First-principles data

Q: What does LDA give for FeRu₃Al₄ [P4/mmm]?
A: The density of states N(E) averaged over approximately EF ± 0.2 eV is 0.866 states/eV per atom, the spin polarization P close to the Fermi level is -24.32 % and the maximum atom-resolved spin moment is 1.405 μB.

Task: estimate the PBEsol+SOC result for KFe2IO6 [R3] (remark: doubtful).
Answer: harmonic mean of the directional hole effective masses 2.358 mₑ

Task: estimate the MS-B86bl result for rock-salt cadmium oxide (-1.2% isotropic strain within the (001) plane).
Answer: density of states N(E) averaged over approximately EF ± 0.2 eV 0.166 states/eV per atom, Fermi-surface average of vF 2.183 10⁵ m/s, strain-induced change in total energy 2.565 meV per atom and avg. in-plane stress (+ = tension) -2.462 GPa

Q: What does r²SCAN give for Ta₂Nb₂GeSi [P4mm]?
A: The E_form is -0.40 eV atom⁻¹.

Task: estimate the PET-OMAD-S (machine-learned potential) result for Y₂ZrScP₂ [Immm] (+1.6% isotropic strain within the (001) plane).
Answer: strain-induced change in total energy 5.827 meV per atom and avg. in-plane stress (+ = tension) 2.761 GPa

Task: estimate the PBEsol result for Y₃PdAg₂ [C2/m].
Answer: cell volume per atom 22.2 Å3/atom

Q: What does LDA give for Ta₄CuAu₂ [Cmmm]?
A: The density of states N(E) averaged over approximately EF ± 0.2 eV is 0.776 states/eV per atom.

Task: estimate the PBEsol result for Ag₄Ge₂S₂Te₃Se [P1].
Answer: lowest ω_opt(Γ) (< 0 if imaginary) 24.37 cm^-1

Task: estimate the PBEsol result for B₄N₃P [Pm] (remark: without LO-TO splitting).
Answer: highest Γ-point phonon frequency 1078 cm^-1

Q: What does vdW-DF2 give for Na3Ag3Sb2 [R-3m]?
A: The c13 is 14.53 GPa, the c33 is 35.17 GPa, the c44 is 8.38 GPa, the isotropic Poisson ratio (VRH) is 0.350, the longitudinal acoustic velocity (polycrystalline average) is 2.686 km/s and the polycrystalline shear wave velocity is 1.291 km/s.

Task: estimate the EAM (force field) result for Al₂AgCu₅ [P4/mmm].
Answer: c44 48.49 GPa, isotropic Poisson ratio (VRH) 0.384, longitudinal acoustic velocity (polycrystalline average) 4.540 km/s, polycrystalline shear wave velocity 1.968 km/s and elastic Debye temperature θD 274.3 K

Q: What does PBEsol give for Tl₂Ti₂O₇ [C2/m]?
A: The ε∞ (isotropic average) is 5.433 and the direction-averaged n(0) is 2.331.

Q: What does HSE12s give for SrLaCdIn [F-43m]?
A: The theoretical E_gap is 0.00 eV.

Task: estimate the r²SCAN result for Ga₂Al₂N₃As [P3m1] (at 5 GPa).
Answer: lattice parameter a 3.266 Å, length of lattice vector c 11.08 Å, density 5.035 g/cm3 and mean nearest-neighbour distance 1.977 Å

Task: estimate the PBEsol result for Sc₄Au₆CuPd [I4mm].
Answer: cell volume per atom 17.3 Å3/atom

Task: estimate the RPA@r2SCAN result for HfAuZn₂ [Fm3̄m].
Answer: E_form -0.17 eV atom⁻¹

Q: What does PBEsol give for MgCd₂Zn₃O₆ [P3m1]?
A: The c44 is 17.78 GPa, the isotropic Poisson ratio (VRH) is 0.395, the longitudinal acoustic velocity (polycrystalline average) is 5.255 km/s, the polycrystalline shear wave velocity is 2.192 km/s and the elastic Debye temperature θD is 313.1 K.

Task: estimate the r2SCAN+rVV10 result for AcCuSO6 [P312].
Answer: maximum atom-resolved spin moment 0.973 μB

Task: estimate the PBEsol result for AgBSSe [I2₁2₁2₁].
Answer: cell volume per atom 17.0 Å3/atom

Task: estimate the PBEsol result for BaSrCa2O4 [P4/mmm].
Answer: electron effective mass m* 0.54 mₑ

Task: estimate the r2SCAN+SOC result for V₄C₂SSe [P6̄m2] (same cell size and shape as Ti₄C₂SSe).
Answer: density of states N(E) averaged over approximately EF ± 0.2 eV 0.729 states/eV per atom

Q: What does PBEsol give for TiHf2Ge6 [C222]?
A: The density of states N(E) averaged over approximately EF ± 0.4 eV is 0.413 states/eV per atom, the modulus of rigidity (Hill average) is 94.53 GPa, the E_VRH is 227.5 GPa, the frequency of the highest optical mode at Γ in the computed cell is 262.4 cm^-1, the isotropic Poisson ratio (VRH) is 0.203 and the longitudinal acoustic velocity (polycrystalline average) is 5.228 km/s.

Q: What does r2SCAN+rVV10+SOC give for Sn₃TeS₃Se₂ [P3m1]?
A: The E_form is -0.42 eV atom⁻¹.

Q: What does HSE06 give for VMoP₂ [Pmm2] (3/3 superlattice)?
A: The theoretical E_gap is 0.00 eV.